The reaction Mo(MeCp)(CO)2(NO) → Mo(MeCp)(CO)(NO)* + CO (Mo(MeCp)(CO)2(NO) = dicarbonyl(methylcyclopentadienyl)(nitrosyl)molybdenum) at a full inhibitor layer of acetylacetone (enol) (bound by Hacac + NH2* → C5H7O2* + NH3; 3.4 per nm²) on a-Si₃N₄ with 4.3 NH₂/nm² and 4.3 NH/nm² (at a gas pressure of 10 Pa, in a 1.16 nm² simulation cell) was studied in transition-state theory on r2SCAN+rVV10 (remark: not checked against measurements; from a constrained structure, not a true saddle; its edge-sharing tetrahedra may be unusually reactive; one patch of a glass that a learned potential made; the final products' energy is unknown; the slab has a lower form; with estimated vibrations), where its log10(net TOF / s⁻¹) at 150 °C, without competing reactions equals -51.6, its log10(net TOF / s⁻¹) at 250 °C, without competing reactions equals -42.0 and its log10(net TOF / s⁻¹) at 350 °C, without competing reactions equals -35.5.
The reaction HfCp2Cl2 → C10H9Cl2Hf* + H* (by C-H scission; HfCp2Cl2 = dichlorobis(cyclopentadienyl)hafnium) at a full inhibitor layer of butanethiol (bound by BuSH → C4H9S* + ½ H2; 5.7 per nm²) on clean ruthenium (0001) surface (at a gas pressure of 10 Pa, in a 1.57 nm² simulation cell) was studied in transition-state theory on rev-vdW-DF2//r2SCAN+rVV10 (remark: not checked against measurements; a surface atom is drawn up, over an unknown barrier; from a constrained structure, not a true saddle; the final products' energy is unknown; the inhibitors move aside, over an unknown barrier; with estimated vibrations), where its log10(net TOF / s⁻¹) at 150 °C, without competing reactions equals -79.1, its log10(net TOF / s⁻¹) at 250 °C, without competing reactions equals -64.3 and its log10(net TOF / s⁻¹) at 350 °C, without competing reactions equals -54.3.
The reaction HfCp(OMe)3 → C8H13HfO3* + H* (by C-H scission; HfCp(OMe)3 = (cyclopentadienyl)trimethoxohafnium) at a full inhibitor layer of (dimethylamino)trimethylsilane (bound by SiMe3(NMe2) → SiC5H14N* + ½ H2; 2.0 per nm²), less one molecule per cell, on clean tungsten (110) surface (at a gas pressure of 10 Pa, in a 1.48 nm² simulation cell) was studied in transition-state theory on rev-vdW-DF2//r2SCAN+rVV10 (remark: not checked against measurements; other bonds change too; with estimated vibrations), where its log10(net TOF / s⁻¹) at 150 °C, without competing reactions equals 3.9, its log10(net TOF / s⁻¹) at 250 °C, without competing reactions equals 4.1 and its log10(net TOF / s⁻¹) at 350 °C, without competing reactions equals 4.1.
Within transition-state theory on r2SCAN+rVV10, the reaction RuO4 → RuO2* + O* + O* (in which further bonds part too) on TiN (100), bare (at a gas pressure of 10 Pa, in a 1.16 nm² simulation cell) (remark: this method missed its lab check on sticking probabilities; a higher saddle may lie on the way; a structure isn't fully relaxed; other bonds change too; the adsorbed molecule has a nearly broken bond; the product can fall back, so it assumes a further step that takes 1 s) is found to have a log10(net TOF / s⁻¹) at 150 °C, without competing reactions of -10.1, a log10(net TOF / s⁻¹) at 250 °C, without competing reactions of -8.1, a log10(net TOF / s⁻¹) at 350 °C, without competing reactions of -6.7 and a log10(net TOF / s⁻¹) at 450 °C, without competing reactions of -5.7.
The reaction MoCl5 → MoCl4* + Cl* at a full inhibitor layer of acetylacetone (enol) (bound by Hacac → C5H7O2* + H*; 2.6 per nm²) on bare C54-TiSi2(001) (1.57 nm² cell, gas at 10 Pa) was studied in transition-state theory on r2SCAN+rVV10 (remark: not checked against measurements; an unconfirmed saddle; each molecule is taken to wait as the bound ion; other bonds change too; the adsorbed precursor is ionized, so this holds only at about one per cell; the inhibitors move aside, over an unknown barrier; the product can fall back, so it assumes a further step that takes 1 s; the slab has a lower form; with estimated vibrations), where its log10(net TOF / s⁻¹) at 250 °C, without competing reactions equals -0.5, its log10(net TOF / s⁻¹) at 400 °C, without competing reactions equals -0.5 and its log10(net TOF / s⁻¹) at 550 °C, without competing reactions equals -0.6.
Within transition-state theory on ωB97M-V//r2SCAN+rVV10, the reaction C2H3O2* + H2 → AcOH + H* at a full inhibitor layer of acetic acid (bound by AcOH + OH* → C2H3O2* + H2O; 4.1 per nm²) on amorphous TiO₂ with 4.1×10¹⁴ OH/cm² (at a gas pressure of 10 Pa, in a 1.46 nm² simulation cell) (remark: r2SCAN+rVV10 missed its lab check on layers' densities and losses; a higher saddle may lie on the way; one patch of a glass that a learned potential made; the loss may only thin the layer) is found to have a log10(net TOF / s⁻¹) at 150 °C, without competing reactions of -18.9, a log10(net TOF / s⁻¹) at 250 °C, without competing reactions of -14.6, a log10(net TOF / s⁻¹) at 350 °C, without competing reactions of -11.7 and a log10(net TOF / s⁻¹) at 450 °C, without competing reactions of -9.6.
Within transition-state theory on r2SCAN+rVV10, the reaction Hf(NMe2)4 → C8H23HfN4* + H* (by C-H scission; Hf(NMe2)4 = tetrakis(dimethylamido)hafnium) at a full inhibitor layer of acetic acid (bound by AcOH → C2H3O2* + ½ H2; 6.7 per nm²) on clean copper (111) surface (at a gas pressure of 10 Pa, in a 1.48 nm² simulation cell) (remark: not checked against measurements; assumes that the H is carried off; the inhibitors move aside, over an unknown barrier; with estimated vibrations) is found to have a log10(net TOF / s⁻¹) at 150 °C, without competing reactions of -12.0, a log10(net TOF / s⁻¹) at 250 °C, without competing reactions of -10.8 and a log10(net TOF / s⁻¹) at 350 °C, without competing reactions of -9.9.
The reaction O-H* + Ta(NtBu)(NMe2)3 → O-Ta(NtBu)(NMe2)2* + HNMe2 (Ta(NtBu)(NMe2)3 = (tert-butylimido)tris(dimethylamido)tantalum) on methyl-functionalized amorphous SiO₂ (model of SiOCH) with 2.8 Si-CH₃/nm² and 1.4 OH/nm² (at a gas pressure of 10 Pa, in a 1.45 nm² simulation cell) was studied in transition-state theory on optB88-vdW//r2SCAN+rVV10 (remark: r2SCAN+rVV10 missed its lab check on sticking probabilities; an upper limit; no saddle was found; one patch of a glass that a learned potential made; the slab may have a lower form), where its log10(net TOF / s⁻¹) at 150 °C, without competing reactions equals 4.1, its log10(net TOF / s⁻¹) at 250 °C, without competing reactions equals 4.1, its log10(net TOF / s⁻¹) at 350 °C, without competing reactions equals 4.0 and its log10(net TOF / s⁻¹) at 450 °C, without competing reactions equals 4.0.